Simulation summary

Task: estimate the r²SCAN ΔSCF on r²SCAN+rVV10 geometries result for a Cl atom (bonded to Cl, and to Zr of the surface) of intact adsorbed Cl2 on clean m-ZrO2(-111) (adsorbed at an areal density of 0.75/nm²) (remark: not checked against measurements; at best metastable, as a reacted form is lower).
Answer: initial-state (IS) contribution to the Cl 2p3/2 core-electron binding energy (CEBE) shift from Cl bound to another Cl atom in gaseous Cl2 0.81 eV

Q: What does a mean-field microkinetic model on optB88-vdW//rev-vdW-DF2 (worse than guessing on published processes) give for thermal Ir ALD on Ir(111) with [Ir(hfac)(CO)2] as precursor and HCHO as co-reactant (doses: 10 Pa for 2 s then 100 Pa for 10 s, with 5 s purges, hfac: hexafluoroacetylacetonate) (remark: this model missed its lab check; the model has no sink for the precursor's carbon, so any that stays limits growth; no growth of Ir, with solid C favoured; that may be false, as this functional puts deposition too far uphill; not yet steady; a gap in growth may be false, as a full layer can jam in the model)?
A: The net growth per cycle (GPC) of Ir at 300 °C is 0.00 atoms/nm².

Task: estimate the r²SCAN molecular dynamics result for the recoil ejection of Al from the surface of reconstructed variant of OH-bearing amorphous Al2O3 (20.33 eV Al recoil perpendicular to and away from the surface, site 3.04 Å below the outermost atom, 4 Al–O surface bonds, cell area 1.11 nm², 0 K, one run) (remark: a learned potential made the glass).
Answer: vertical rise Δz of Al at 42.95 fs 3.53 angstrom, vertical rise Δz of Al at 53.45 fs 4.04 angstrom, vertical rise Δz of Al at 64.81 fs 4.52 angstrom and vertical rise Δz of Al at 78.26 fs 5.03 angstrom

Task: estimate the ωB97X-D3(BJ) result for the gas-phase reaction Ti(N(CH3)2)4 + Si(NH2)4 → Ti(N(CH3)2)3(NH2) + Si(NH2)3(N(CH3)2) (second reactant: a molecular model of an amino group; surface modeled: silicon nitride).
Answer: first reactant's reacting Ti–N bond length 1.90 angstrom, Mayer bond index for the Ti-N bond that reacts in the first reactant 0.96, Hirshfeld partial charge on the Ti atom of the first reactant 0.51 e, d(Si–N) of the reacting bond in the second reactant 1.72 angstrom, BO_Mayer(Si–N) of the reacting bond in reactant 2 1.18 and Hirshfeld (stockholder) charge of silicon in the second reactant 0.46 e

Q: What does PBE0-D4//rev-vdW-DF2 give for the sublimation Zn2(C17H32N3)2(Et)2(s) → Zn2(C17H32N3)2(Et)2(g) (C17H32N3 has SMILES CCN(CC)C(=NC1CCCCC1)[N-]C1CCCCC1) (molecular crystal, space group P-1) (remark: the same calculation in rev-vdW-DF2 missed its lab check on differences between like compounds)?
A: The static energy of sublimation ΔE_sub, phonons and molecular vibrations excluded is 162.3 kJ mol⁻¹, the molar sublimation enthalpy Δ_subH_m(298 K) is 159.9 kJ mol⁻¹ and the change in D4 dispersion energy on sublimation (static, gas minus crystal) is 202.2 kJ mol⁻¹.

Q: What does HSE06 on r²SCAN geometries give for a Ga atom (bonded to 5 O; to 4 O without the defect; 2.50 Å from the defect) at an O vacancy (charge +2; the missing O was bonded to 3 In and 1 Ga; nearest metals In at 2.4 Å, In at 2.5 Å, In at 2.5 Å, Ga at 2.5 Å and Ga at 3.2 Å) in non-crystalline In–Ga–Zn oxide with [In]:[Ga]:[Zn] = 1:4:1 (remark: such values missed their lab check; a learned potential made the glass; includes a lasting rearrangement of the glass)?
A: The gallium-71 quadrupolar coupling C_Q is 26.2 MHz.

Task: estimate the LAK on r²SCAN geometries result for an O atom (bonded to 1 In, 2 Ga and 1 Zn; 2.86 Å from the defect) at interstitial H (charge -1; as a hydroxyl; nearest metals Ga at 2.5 Å, Zn at 2.7 Å, Ga at 2.8 Å, Zn at 2.9 Å and In at 2.9 Å) in non-crystalline In–Ga–Zn oxide with [In]:[Ga]:[Zn] = 1:3:6 (remark: such values missed their lab check; a learned potential made the glass; metals trap two of the electrons, and in HSE06 such forms are almost never as stable as charge +1; includes a lasting rearrangement of the glass).
Answer: nuclear quadrupole coupling constant C_Q of ¹⁷O -1.36 MHz

Task: estimate the rev-vdW-DF2 result for the band of the antisymmetric W-C stretch of C bonded to O and three W (mixed with the symmetric W-O stretch of O bonded to C and two W; the higher in wavenumber of 2 such; one mode per cell) at the reacting site after the step Mo(CO)6 → Mo(CO)5* + CO* on pristine W(110) (supercell cross-section 1.1 nm²) (remark: the product may have lower forms).
Answer: mean bond distance of the stretching bonds 2.135 angstrom

Q: What does optB88-vdW//rev-vdW-DF2 give for the reaction Rh(CH2CHCH)* → Rh* + CH2CHCH* on Al/Rh-terminated RhAl(110) precovered with 11.9 Al per nm² (1.01 nm² cell) (remark: this method puts whole depositions too far uphill)?
A: The energy of reaction with all species adsorbed separately is -0.44 eV.

Q: What does PBEsol (partly with r²SCAN force constants) + T-matrix and Boltzmann transport give for an As-for-Hf substitution (AsHf) in baddeleyite-type hafnium oxide (charge state +1, free-carrier scattering neglected, defect concentration 1 × 10²⁰ cm⁻³) (remark: the same calculation in r2SCAN missed its lab check on dopants that give free carriers; the defect's scattering is probably a little low; the host's anharmonic force constants fit less well than usual)?
A: The mean phonon-defect scattering rate τ⁻¹ at a frequency of 1.5 THz is 2.3 ns⁻¹, the mean phonon-defect scattering rate τ⁻¹ at a frequency of 2 THz is 9.2 ns⁻¹, the mean phonon-defect scattering rate τ⁻¹ at a frequency of 3 THz is 54 ns⁻¹, the mean phonon-defect scattering rate τ⁻¹ at a frequency of 4 THz is 69 ns⁻¹, the mean phonon-defect scattering rate τ⁻¹ at a frequency of 6 THz is 84 ns⁻¹ and the mean phonon-defect scattering rate τ⁻¹ at a frequency of 8 THz is 140 ns⁻¹.

Q: What does binary-encounter-Bethe (BEB) theory on Hartree-Fock orbitals with an ωB97M-V threshold give for gaseous Mg(SH)2 (name: bis(sulfanyl)magnesium) (remark: this method missed its lab check)?
A: The peak value of the total electron ionisation cross-section Q_ion is 11.3 Å².

Task: estimate the PBEsol on HSE06 geometries result for interstitial H (charge +1; 5.6 Å into the monoclinic HfO2 from the interface; nearest its centre are H at 0.0 Å, O at 1.0 Å and O at 2.1 Å) in a stack of m-phase HfO2(001) on an amorphous SiO2 layer (remark: atoms' shifts narrowly missed their lab check; one small model of the interface).
Answer: initial-state O 1s binding energy shift due to the defect, for a single atom 2.6 Å from the defect centre 0.21 eV, initial-state Hf 4f core-electron binding energy shift (ΔCEBE) induced by the defect on one atom lying 2.7 Å from its centre, the lower in value of 2 classes at that radius 0.15 eV, initial-state Hf 4f core-electron binding energy shift (ΔCEBE) induced by the defect on one atom lying 2.7 Å from its centre, the higher in value of 2 classes at that radius 0.37 eV, initial-state O 1s binding energy shift due to the defect, for a single atom 2.8 Å from the defect centre 0.19 eV, initial-state O 1s binding energy shift due to the defect, for a single atom 3.0 Å from the defect centre 0.20 eV and initial-state O 1s core-electron binding energy shift (ΔCEBE) induced by the defect on one atom lying 3.1 Å from its centre, the lower in value of 2 classes at that radius 0.20 eV

Task: estimate the PBEsol ΔSCF on r²SCAN+rVV10 geometries result for a surface Si atom (bonded to 3 Si, and to Ta of the adsorbate; 0.2 Å below the adsorbate-free surface's top heavy atom) beside reacted Ta(NtBu)(NEt2)3 (split into C12H29N3Ta (on Si) and C4H10N (on Si)) on bare (100)-oriented silicon surface with asymmetric dimers in a primitive (2×2) pattern (adsorbed at an areal density of 0.42/nm²) (remark: its lab check passed, but had no case like this; other products may be lower).
Answer: binding energy Eb of the silicon 2p3/2 level with respect to the vacuum level of the surface without adsorbates (calibrated to one measured line) 104.50 eV and XPS chemical shift of Si 2p3/2 from the substrate component 0.16 eV

Task: estimate the binary-encounter-Bethe (BEB) theory on G0W0 levels//ωB97X-D3(BJ) result for gaseous Si(CF3)2 (name: bis(trifluoromethyl)silicon) (remark: not checked against measurements).
Answer: electron-impact ionisation rate coefficient for Maxwellian electrons at kT = 2 eV 1e-16 m³/s, electron-impact ionisation rate coefficient for Maxwellian electrons at kT = 3 eV 1.1e-15 m³/s, electron-impact ionisation rate coefficient for Maxwellian electrons at kT = 5 eV 8.8e-15 m³/s and electron-impact ionisation rate coefficient for Maxwellian electrons at kT = 10 eV 6e-14 m³/s

Q: What does DD-r²SCAN give for P on Si's site next to P on Si's site in α-quartz SiO2 (space group P3221) (net spin 1 μB at charge +1 and 0 μB at charge 0) (remark: one charge is never the lowest (negative U))?
A: The mass-weighted lattice relaxation ΔQ between the +1 and 0 charge states is 4.96 amu^½ Å and the ΔR_max between charge states +1 and 0 is 0.70 angstrom.

Q: What does DD-r²SCAN give for an Os-for-Al substitution (OsAl) in wurtzite aluminum nitride (spin state with total moment 2 μB for defect charge -1 and 3 μB for defect charge -2)?
A: The charge-state transition level (1-/2-) referenced to the VBM is 4.94 eV and the charge-state transition level (1-/2-) under the CBM is 1.70 eV.